Q: What does r²SCAN+rVV10 give for Sb(N$_3$)$_3$ (antimony(III) azide) (space group R$\bar{3}$, no. 148)?
A: The calculated band gap is 2.99 eV.

Task: estimate the HSE06 hybrid DFT result for CaCO$_3$ (calcium carbonate) (space group P$\bar{1}$, no. 2).
Answer: calculated band gap 6.88 eV

Task: estimate the r²SCAN+U+rVV10 result for Ca$_4$Fe$_9$O$_{17}$ (calcium iron oxide) (space group P1, no. 1).
Answer: calculated band gap 0.00 eV

Q: What does r2SCAN meta-GGA give for rock-salt hafnium monoboride (space group Fm$\bar{3}$m, no. 225)?
A: The calculated band gap is 0.00 eV.
Experimentally, it has a band gap of 0 eV (cubic, a metal, no gap).